Simulation summary

ZnO, V$_{O}$–V$_{O}$ center, charge +1, spin 1/2, about C1 symmetry, nucleus: Zn with 3 O at 1.93 to 1.94 Å, 3.35 Å from the atom with the most spin by PBEsol on HSE06 geometries (remark: this charge is never the stable one) → quadrupole coupling constant of ⁶⁷Zn 45.3 MHz, net unpaired spin inside the atomic Voronoi polyhedron 0.132 electrons